Simulation summary

| crystal | symmetry | theory | epitaxial strain on Ge(001) (best simple match) [%] |
|---|---|---|---|
| Ni3FeSe4 | P-3m1 | r²SCAN | 9.2 |